Simulation summary

DFT (LDA) run on 4H-SiC(10-10), 8.0 Å film, hydrogen-capped finished: CBM depth below vacuum = 2.19 eV
DFT-PBE run on CdHg2SeTe2 [P3m1], (11-20) surface, 9.2 Å film finished: CBM depth below vacuum = 4.36 eV
r²SCAN+D3(BJ)-ATM run on trigonal Al6As5P(10-10) [P31m, #157], 6.0 Å film finished: CBM depth below vacuum = 4.37 eV
DFT-PBE run on monoclinic ZrO2(010), 5.2 Å film finished: CBM depth below vacuum = 1.70 eV [measured: ZrO2 (phase not stated): electron affinity = 2.07 eV]
rev-vdW-DF2 run on trigonal AlVC2(11-20) [P3m1, #156], 8.5 Å film finished: CBM depth below vacuum = 4.34 eV
SCAN run on rhombohedral ordered Cd0.2Zn0.8Se(11-20) [R3m, #160], 8.1 Å film finished: CBM depth below vacuum = 3.80 eV
DFT-HSE06 run on orthorhombic ordered Sn0.5Ge0.5O2(010) [Cmmm, #65], 10.0 Å film finished: CBM depth below vacuum = 6.11 eV
HSE06@PBE run on t-BaSnF4, freestanding sheet, 2 layers finished: CBM depth below vacuum = 1.94 eV
DFT-PBEsol run on rhombohedral ordered Mg0.2Zn0.8Te(11-20) [R3m, #160], 6.5 Å film finished: CBM depth below vacuum = 3.71 eV
PBE+D3 run on trigonal CaMg2Sb2(10-11) [P-3m1, #164], 17.7 Å film finished: CBM depth below vacuum = 4.02 eV
PBE+D3(BJ) run on orthorhombic MgSn3O4 [Amm2, #38], freestanding sheet, 1 layer (remark: doubtful) finished: CBM depth below vacuum = 2.69 eV
DFT-r2SCAN run on 3R-MoSSe, freestanding sheet, 1 layer (remark: doubtful) finished: CBM depth below vacuum = 4.46 eV
DFT-r2SCAN run on orthorhombic ordered CdS0.5Se0.5(100) [Pmn21, #31], 8.4 Å film finished: CBM depth below vacuum = 4.19 eV
r²SCAN+rVV10 run on rhombohedral ordered In0.5Ga0.5Se0.5Te0.5 [R3m, #160], freestanding sheet, 1 layer (remark: doubtful) finished: CBM depth below vacuum = 4.36 eV
DFT (LDA) run on α-cristobalite SiO2(100), 10.2 Å film finished: CBM depth below vacuum = 5.33 eV [measured: SiO2 (amorphous): electron affinity = 0.9 eV (300 K, approximate)]
PBE0@PBE run on orthorhombic BaHfTe3(100) [Pnma, #62], 12.0 Å film finished: CBM depth below vacuum = 3.73 eV
PBE+D3 run on rock salt BaSe(001), 16.7 Å film finished: CBM depth below vacuum = 2.30 eV [measured: BaSe (cubic, Fm-3m): electron affinity = 0.95 eV (298 K)]
DFT (LDA) run on BAlAsBi [R3m], (11-20) surface, 3.9 Å film finished: CBM depth below vacuum = 4.01 eV
HSE06@PBE run on monoclinic Ga2GeSiO7(010) [Cm, #8], 12.2 Å film finished: CBM depth below vacuum = 4.96 eV
PBE+D3(BJ) run on La2O2Se [P-3m1], (11-20) surface, 4.0 Å film finished: CBM depth below vacuum = 1.91 eV
PW91 run on CuPt-ordered GaP0.5As0.5(11-20), 7.8 Å film finished: CBM depth below vacuum = 3.97 eV
DFT-HSE06 run on orthorhombic ordered Ga0.6Al0.4As0.2Sb0.8(100) [Imm2, #44], 4.3 Å film finished: CBM depth below vacuum = 3.85 eV
HSE06@PBE run on SnSi2Ge3 [Imm2], (010) surface, 12.3 Å film, hydrogen-capped finished: CBM depth below vacuum = 3.35 eV
DFT-PBEsol run on trigonal SnGe2SeTe2(11-20) [P3m1, #156], 6.3 Å film finished: CBM depth below vacuum = 4.30 eV